Simulation summary

| crystal | symmetry | case | experiment | functional | remark | electron work function [eV] |
|---|---|---|---|---|---|---|
| Pt | P63/mmc | (10-11) surface, 8.6 Å film | Pt (fcc (A1), Fm-3m): work function 5.3 eV (thermionic) | TM | - | 5.53 |
| Sc2Pt5Zn | - | (100) film, about 8 Å thick (on the ordered crystal's own axes), with Ir for the outermost Pt | - | DFT-PBEsol | - | 4.14 |
| tetragonal Sr₂NiO₃Cl(100) surface | P4/nmm | d_slab = 5.7 Å | - | HISS | doubtful | 5.28 |
| tetragonal Ti₂PdSi₂(100) surface | P4/mbm | d_slab = 6.2 Å | - | MS-B86bl | - | 3.62 |
| orthorhombic Au₄Ag₃(010) surface | Immm | d_slab = 10.2 Å | - | DFT-r2SCAN | - | 4.61 |
| SrRuIrGa2 | I-4m2 | (100) surface, 10.6 Å film | - | DFT-PBEsol | - | 3.94 |
| BaCaZn | - | thin (100)-oriented layer, thickness ≈ 14 Å, indices referred to the ordered cell | - | DFT-r2SCAN | - | 2.73 |
| trigonal Ti₄Nb₃Pt₂(0001) surface | P-3m1 | d_slab = 8.4 Å | - | DFT-HSE06 | - | 3.30 |